With PBEsol, we obtain for Ru diffusion along the Σ11 (113)[1-10] symmetric tilt grain boundary in fcc Ir (remark: the same calculation in r2SCAN missed its lab check) an activation energy for diffusion along [1-10] (including any defect formation energy) of 3.00 eV and an activation energy for diffusion along [33-2] (including any defect formation energy) of 4.35 eV.

With HSE06, we obtain for Ta on Al's site in alpha-Al2O3 [R-3c] (charge 0, spin 1, about C3 symmetry, nucleus: Al with 6 O at 1.84 to 1.98 Å, 3.57 Å from the atom with the most spin, mean of 3 alike) an integrated spin magnetization in the atom's Voronoi volume of 0.004 electrons, a l = 0 projected spin population in the atom's PAW sphere of 0.002 electrons, a p-orbital spin population in the atom's PAW sphere of 0.002 electrons and an integrated d spin density inside the atomic PAW sphere of 0.001 electrons.

With HSE06 on r²SCAN geometries, we obtain for an O atom (bonded to 3 In; 3.34 Å from the defect) at interstitial H (charge +1; as a hydroxyl; nearest metals Ga at 2.5 Å, In at 2.7 Å, Zn at 2.8 Å, Ga at 3.1 Å and In at 3.1 Å) in non-crystalline In–Ga–Zn oxide with [In]:[Ga]:[Zn] = 3:2:1 (remark: such values missed their lab check; a learned potential made the glass; includes a lasting rearrangement of the glass) a ¹⁷O QCC (C_Q) of 3.93 MHz.

With RPBE//r²SCAN+rVV10, we obtain for the reaction Hf* + 4 F* + Hacac(g) → Hf vacancy + HfF3(acac)(g) + HF(g) at a top Hf atom (originally bonded to 6 F) on (-111) surface of HfF4 (1.78 nm² surface cell) (remark: r2SCAN+rVV10 missed its lab check on which materials etch) a ΔE_overall per atom removed of 1.21 eV.

With RPBE on r²SCAN geometries, we obtain for vacancy-mediated migration of Ge in tungsten carbide [P-6m2] (on the C sublattice, in a pair with one C vacancy) (remark: not checked against measurements; activation energies built on it missed their lab check) an E_m in the (001) plane of 3.49 eV, an E_m (3D), upper bound of 5.65 eV and a highest transition-state energy among the impurity hops, referenced to the ground-state impurity–vacancy complex of 2.97 eV.

With r2SCAN, we obtain for a Ga atom (bonded to 4 O; 2.90 Å from the defect) at interstitial H (charge +1; as a hydroxyl; nearest metals Ga at 2.4 Å, Ga at 2.5 Å, Ga at 2.9 Å, Ga at 2.9 Å and In at 3.4 Å) in non-crystalline In–Ga–Zn oxide with [In]:[Ga]:[Zn] = 2:3:1 (remark: such values missed their lab check; a learned potential made the glass) a ⁷¹Ga quadrupolar coupling constant C_Q of 25.1 MHz and an asymmetry η_Q of the quadrupole coupling tensor of 0.86.

With LAK on r²SCAN geometries, we obtain for an O atom (bonded to 4 Zn; 3.71 Å from the defect) at an O vacancy holding one H (charge -1; as H on metal; the missing O was bonded to 1 Ga and 2 Zn; nearest metals Ga at 1.6 Å, Zn at 1.7 Å, Zn at 2.3 Å, Zn at 3.1 Å and Zn at 3.2 Å) in amorphous In-Ga-Zn oxide (In:Ga:Zn = 1:1:4) (remark: such values missed their lab check; a learned potential made the glass; metals trap two of the electrons, and in HSE06 such forms are almost never as stable as charge +1) a ¹⁷O QCC (C_Q) of -2.08 MHz.

With TASK, we obtain for near-interface H interstitial in the o-Hf0.5Zr0.5O2(100)/a-SiO2 stack (6.2 Å into orthorhombic Hf0.5Zr0.5O2 from interface 2, bonded to 1 O in charge state +1 and to 1 Hf + 1 Zr in charge state -1) (remark: one site in one model; a metastable level in HSE06; the H stays a proton, with its electrons on the stack's own atoms; its depth differs with its charge; the same calculation in HSE06 missed its lab check) a CTL (+1/0) relative to the o-Hf0.5Zr0.5O2 VBM of 4.84 eV.

Calculations on the nitrogen-vacancy–oxygen complex near the interface of HfO2-capped GaN(0001) (1.5 Å into the GaN from its (0001) gallium-face interface with HfO2 (interface 1)) with HSE06 (remark: one site in one model) yield a total spin magnetization in charge state 0 of 1 Bohr magnetons, a shortest bond length of the O atom, to Ga, charge state 0 of 1.963 angstrom, an intrinsic atomic orbital charge, O atom, q = 0 of -0.72 e and a Hirshfeld spin on the main spin-bearing atom, Ga, q = 0 of 0.23 Bohr magnetons.

Calculations on the gas-phase dissociative electron attachment e⁻ + AlMe2(OtBu) → AlMe(OtBu) + CH3⁻ with CCSD(T)//ωB97X-D3(BJ) (remark: not checked against measurements) yield a 0 K thermochemical limit for the reaction of 3.48 eV.

With RPBE//r²SCAN+rVV10, we obtain for the reaction Y* + 3 F* + 2 HCl(g) → YFCl2(g) + 2 HF(g) at the added Y atom (originally bonded to 6 F) on YF3(010) plus one YF3 unit (1.66 nm² surface cell) (remark: r2SCAN+rVV10 missed its lab check on which materials etch) a ΔE_overall per atom removed of 2.06 eV.

With r²SCAN+rVV10 with HSE06 band edges, we obtain for a Be dopant on an As site (Be_As) in alpha-arsenic triselenide (at the 4e position coordinated by 3 Se atoms, mean bond length 2.42 Å, optimal growth conditions for incorporation, with Be and As chemical potentials of -1.88 and -0.34 eV referenced to the pure elements) (remark: the defect may not keep this charge in a larger cell; not checked against measurements) a formation energy at the VBM for charge state +2 of 1.57 eV.